First-principles data

## ZrHfO₄ (space group No. 7), W-C pair (W_Hf–C_O), polar orthorhombic phase, Hf and Zr in alternate (001) planes, charge -2, on the O site with 2 Hf at 2.13 to 2.25 Å and 2 Zr at 2.13 to 2.26 Å, atom: W with 1 C at 1.87 Å and 5 O at 2.10 to 2.21 Å, part of the defect
PBEsol ΔSCF on r²SCAN geometries results
remark: such values missed their lab check, which had only other elements
core-level W 4f binding-energy shift (relative to W on Hf's site at charge +2): -4.10 eV